Calculated properties

Crystal & Case & Method & Remark & In 1s binding energy shift in the initial-state approximation, relative to the In mean in the pristine film [eV] & Initial-state In 1s core-level binding energy shift relative to the same atom in the defect-free structure [eV] \\
\hline
InGaZnO$_{4}$ in the amorphous phase & In atom (bonded to 5 O; 3.13 Å from the defect) at interstitial H (charge -1; as H on metal; nearest metals In at 1.7 Å, Ga at 2.4 Å, In at 2.6 Å, In at 3.1 Å and In at 3.2 Å) & r²SCAN & not checked against measurements; a learned potential made the glass; usually not the lowest form at this charge; without the cell's charged background, about 0.2 eV higher per unit of positive charge; with the core hole its sign may differ & 0.23 & -0.24 \\